Calculated properties

DFT (r2SCAN) run on AsCu11 [P4/mmm], (112) surface finished: γ_surf = 1.41 J m⁻²
DFT (r2SCAN) run on Ti7Si16TeO48 [P2], (100) surface finished: γ_surf = 0.61 J m⁻²